Simulation summary

Within TASK on r2SCAN geometries, InAlP2 (P-4m2) with Ge on 1.56% of the P sites (3.4×10²⁰ cm⁻³) (ordered alloy, periodic array of neutral dopants, at the undoped r2SCAN lattice, no spin-orbit coupling) (remark: not checked against measurements) is found to have a shift of the valence band edge on doping (aligned at the host's cores) of 0.060 eV, a spectral weight kept by the valence band edge of 78 %, a share of the valence band edge on Ge of 8.0 %, a spin splitting of the valence band edge (minority minus majority) of -0.088 eV, a shift of the conduction band edge on doping (aligned at the host's cores) of 0.008 eV and a spectral weight kept by the conduction band edge of 99 %.